Computed values

Hg2AsI2 (space group P-1) (at 4 GPa) was studied in TASK, where its calculated smallest direct gap equals 2.009 eV.
Within HSE, polar orthorhombic HfO₂ (space group Pca2₁) (+1% strain along the [100] axis, no transverse cell relaxation) is found to have a calculated smallest direct gap of 6.312 eV. Experiment gives unstrained HfO2 (phase not stated) a smallest direct gap of 5.9 eV.
Within GGA-PBEsol, MgPdO₃ (space group P6₃22) is found to have a calculated smallest direct gap of 1.548 eV.
Be2Cl3I (space group Cm) was studied in HSE06+D3, where its calculated smallest direct gap equals 6.578 eV.
Within rev-vdW-DF2, NaYIn₂Cl₆ (space group R3) is found to have a calculated smallest direct gap of 3.537 eV.
SeO₂ (space group Ama2) was studied in DD-PBE0, where its calculated smallest direct gap equals 6.347 eV.
Within LDA, In2AlP3 (space group P3m1) is found to have a calculated smallest direct gap of 1.204 eV.
LuTlS₂ (space group R-3m) (same cell size and shape as LaTlS₂) was studied in HSE, where its calculated smallest direct gap equals 2.472 eV.